First-principles data

compound  space group  functional  result
orthorhombic Y₄SiTe₃  Cmmm, no. 65  r2SCAN+rVV10  modulus of elasticity in shear 39.9 GPa; modulus of elasticity 99.8 GPa; Poisson coefficient 0.25; density 5.65 g cm⁻³; bulk modulus 66.4 GPa; A^U 1.1
tetragonal Ag₂GaAsSe₄  I4̄, no. 82  r2SCAN+rVV10 shifted to the HSE06 gap  long-wavelength refractive index 3.10; electronic part of the relative permittivity (εel) 9.59; refractive index at a wavelength of 589 nm 3.95; Δn (long-wavelength limit) 0.031; refractive-index anisotropy at 589 nm 0.031; energy at which direct absorption first reaches 1 per micrometre 1.76 eV
RaZrO3  Pm-3m  r²SCAN  occupation n_4d per Zr atom 1.8; occupied Zr 4d band centre relative to the VBM -2.55 eV; occupation n_2p per O atom 5.1; occupied O 2p band centre relative to the VBM -1.55 eV
orthorhombic Cs₂KNaSn₄  Cmcm, no. 63  r²SCAN  theoretical SOC-corrected minimum direct gap 1.27 eV
orthorhombic LaRhIr  Imma, no. 74  r²SCAN  spectral width of the indefinite-permittivity range 0.00 eV; average interband dielectric loss factor ε″ over the 800–2500 nm band 60
orthorhombic CoFeCrO₄  Imma, no. 74  r2SCAN+U shifted to the HSE06 gap  index of refraction for a-polarized light (589 nm) 2.34; b-axis refractive index at 589 nm 2.44; n (E ∥ c, λ = 589 nm) 2.38
monoclinic Mg₂ZnS₃  Cc, no. 9  r²SCAN  mean Mg Bader volume 6.3 Å^3; mean Zn Bader volume 13.5 Å^3; mean S Bader volume 34.5 Å^3
orthorhombic LiCa₂Ge₃  Pnnm, no. 58  r²SCAN  Ca-3d N(EF) per eV per Ca atom 0.17; Ge-4s N(EF) per eV per Ge atom 0.003; Ge-4p N(EF) per eV per Ge atom 0.20